Calculated properties

Within r2SCAN, WFe₂Ni in No. 123 is found to have a density of states within about 0.4 eV of the Fermi energy of 0.650 states/eV per atom, a spin polarization ratio near the Fermi energy of -8.61 % and a largest local magnetic moment (spin contribution) of 1.722 μB.